Calculated properties

Task: estimate the r²SCAN, against HSE06's band edges result for N at the O position in wollastonite (CaSiO<sub>3</sub>) (P-1).
Answer: defect's donor level, below the conduction-band bottom 5.47 eV, defect's acceptor level, above the valence-band top 2.84 eV and depth of N's deepest level 2.84 eV

Q: What does r²SCAN+rVV10, against HSE06's band edges give for a H interstitial defect in cesium bismuth oxide (Cs<sub>3</sub>BiO) (Cm)?
A: The defect's donor level, below the conduction-band bottom is 0.77 eV, the defect's acceptor level, above the valence-band top is 0.30 eV, the defect's deepest level, from the nearer band edge is 0.30 eV and the formation energy of interstitial H⁺ at the valence-band top is 0.48 eV.